Simulation summary

| Compound | Space group | System | experiment | Method | Remark | Static ε_r |
|---|---|---|---|---|---|---|
| K3ClBr2 | P-3m1 | at 0.5 GPa | - | r2SCAN+D4 | - | 4.5 |
| orthorhombic CsMgAuS2 | Cmme | - | - | DFT-PBEsol | - | 10.8 |
| orthorhombic CsCuCdTe2 | Cmme | - | - | DFT-PBEsol | - | 11.6 |
| trigonal Ba3HfTi2O9 | P-3m1 | - | - | LDA+U | - | 71.2 |
| rhombohedral CdIn2SnO6 | R3 | - | - | DFT-PBEsol | doubtful | 13.3 |
| rhombohedral La4Ti3O12 | R-3 | +0.75% biaxial strain in the (0001) plane | - | DFT-PBEsol | - | 65.5 |
| orthorhombic RbLiTa2O6 | Pmm2 | - | - | DFT-PBEsol | - | 51.4 |
| tetragonal Sr2ZnTe2F2 | P-4m2 | - | - | DFT (r2SCAN) | - | 11.7 |
| BaSb2Al2O7 | R32 | -2.4% uniaxial strain along [11-20] | - | DFT (r2SCAN) | - | 8.1 |
| monoclinic BaSr2CaSe4 | P2/m | - | - | DFT-PBEsol | - | 13.4 |
| orthorhombic Lu3TaO7 | C222_1 | - | - | DFT (r2SCAN) | - | 22.1 |
| rhombohedral KTaO3 (potassium metatantalate) | R-3 | - | KTaO3 (perovskite, Pm-3m): static permittivity = 243 (295 K) | DFT (r2SCAN) | - | 9.8 |